First-principles data

Within RPBE, ZnY6Ag intermetallic (space group #187) (on the lattice of MgY6Ag) is found to have a calculated band gap of 0.0 eV.